a PtSO4(100) slab (space group C2/c) (on: cation) was studied in r2SCAN, where its energy of adsorption of CO at a metal or metalloid ion site equals -1.66 eV, its energy of adsorption of H2O at a metal or metalloid ion site equals -0.98 eV and its cation-site adsorption energy of CO relative to that of H2O equals -0.68 eV. Within r2SCAN, a Cu2O(111) slab (space group Fd-3m) (on: cation) is found to have an energy of adsorption of CO at a metal or metalloid ion site of -1.06 eV, an energy of adsorption of H2O at a metal or metalloid ion site of -0.63 eV and a cation-site adsorption energy of CO relative to that of H2O of -0.44 eV. Within r2SCAN+U, a VTiO3(01-12) slab (space group R-3) (on: cation) is found to have an energy of adsorption of CO at a metal or metalloid ion site of -1.08 eV, an energy of adsorption of H2O at a metal or metalloid ion site of -1.21 eV and a cation-site adsorption energy of CO relative to that of H2O of 0.13 eV. Within r2SCAN+U, a Mo2O3(111) slab (space group Ia-3) is found to have an energy of adsorption of CO at a metal or metalloid ion site of -1.05 eV.